DFT results

Formula  Symmetry  Functional  Remark  TaMo<sub>3</sub>CN<sub>3</sub>–TaW<sub>3</sub>CN<sub>3</sub> mixing energy (P3m1 endmembers as reference) [meV atom⁻¹]
trigonal TaMo2WCN3  P3m1  revPBE+SOC  doubtful: it includes the strain energy of another functional's geometry  -11.75